- Sn₂ZnBeAs₄ (space group I4̄), N atom occupying an As lattice site: the study of a defect (r2SCAN, against HSE06's band edges) energy of formation of the defect with the Fermi energy at the gap centre, in the growth limit that favours it 2.89 eV, ΔH_f of the defect at E_F = E_VBM + E_g/2 on its energetically preferred site, in its most favorable growth limit 2.89 eV
- Sn₂TlSe₃ (space group Immm): r2SCAN+rVV10 net spin moment 0.00 Bohr magnetons per atom
- Ti2NiAl (space group I4/mmm): DFT-r2SCAN net spin moment 0.00 Bohr magnetons per atom
- CuSi15N32 (space group R-3): PBE0 formation energy -0.43 eV/atom
- HfTa5Mo6 (space group Immm): DFT-r2SCAN net spin moment 0.00 Bohr magnetons per atom
- Cr3Rh5 (space group Amm2): DFT-r2SCAN shear elastic modulus 111 GPa, Young's modulus of elasticity 282 GPa
- Ga₂Sc₅Sb (space group Cmcm), (1 0 0) surface: r2SCAN+rVV10 surface energy per unit area 1.44 J/m^2
- La5Sb3 (space group P63/mcm), (0001) surface: DFT-r2SCAN (remark: on the LaSb side of (0001), with the saddle 0.64 eV below the gas) energy barrier for dissociating gaseous H₂O on the surface (r²SCAN) 0.00 eV
- ordered Hg₀.₅Cd₀.₅O (space group C2/m): HSE06 with spin-orbit coupling where it matters, at 300 K m*_DOS,e (HSE06) 0.38 m₀
- AgCd2AlTe4 (space group I-42m): DFT-r2SCAN atomic volume 32.9 Å³ per atom
- Zr₄₈BO₂₃ (space group P3̄1m), non-spin-polarized: DFT-r2SCAN formation energy -1.91 eV/atom
- PdYTm (space group Pnma), (0 0 1) surface: DFT-r2SCAN r²SCAN adsorption energy E_ads of molecularly adsorbed CH₄ -0.19 eV